Computed values

BNbSn2 (space group R3m, No. 160) | PBEsol | ρ_calc: 7.632 g/cc | mean distance to the closest neighbouring atom: 2.493 Å | a-axis length: 3.298 Å | length of lattice vector c: 23.64 Å | mean distance between the Sn site and its first-shell neighbors: 3.142 Å